PBE+D3(BJ) gives willemite-II Si3N4 [I-43d] (remark: doubtful: it includes the strain energy of another functional's geometry) an energy per atom referenced to the Fd-3m structure of -6.22 meV/atom.